Crystal  Symmetry  System  Functional  V/N [Å^3/atom]
SnSi5  No. 156  -  r²SCAN  22.4
Ge2Ti2Te5  No. 164  uniaxial strain ε = +1% along [11-20]  rev-vdW-DF2  25.9
Gd3Pd4As4  Pmmm  -  PBE+U  20.1
CuScF4  No. 166  -  PBE  12.3